HSE12 gives the (010) Ga3Mg2Ni surface [Cmcm, orthorhombic] (t_film = 8.5 Å) a calculated band gap E_g of 0.0 eV.